Calculated properties

1. orthorhombic LiSbO₃ [Pnna], at 300 K: r2SCAN lattice thermal conductivity (kL) 5.1 W m⁻¹ K⁻¹, lattice thermal conductivity without isotope scattering 5.2 W m⁻¹ K⁻¹, lattice thermal conductivity κL for 100 nm grains 3.7 W m⁻¹ K⁻¹, phonon thermal diffusivity Dph 1.8 mm²/s, volumetric heat capacity at constant volume 2.79 MJ/(m³ K), Cv-weighted anharmonic phonon linewidth as % of frequency 3.6
2. CaO [P63/mmc], at 600 K: r2SCAN lattice thermal conductivity (kL) 6.5 W m⁻¹ K⁻¹, lattice thermal conductivity without isotope scattering 6.6 W m⁻¹ K⁻¹, lattice thermal conductivity κL for 100 nm grains 5.7 W m⁻¹ K⁻¹, phonon thermal diffusivity Dph 2.3 mm²/s, volumetric heat capacity at constant volume 2.87 MJ/(m³ K), Cv-weighted anharmonic phonon linewidth as % of frequency 4.0